crystal; symmetry; theory; formation energy per atom [eV/atom]; measured
Ca₃GeN; Pm3̄m, No. 221; r²SCAN; -0.87; -
BaZnOTe; P63mc; r²SCAN; -1.84; -
gallium antimonate; Cmmm, No. 65; LDA; -1.92; -
yttrium orthoaluminate; P6₃cm, No. 185; r²SCAN; -3.54; YAlO3 (perovskite, Pnma): formation enthalpy -1813.4 kJ/mol (298 K)
CaZn2As2; P-3m1; HSE06; -0.78; -
Y₅Ir₂Au; I4/mcm, No. 140; r²SCAN; -0.81; -
Pb₁₁ZnSn₄Te₁₆; Cm, No. 8; HSEsol; -0.38; -
AgSbSe; Pnma; r²SCAN; -0.13; -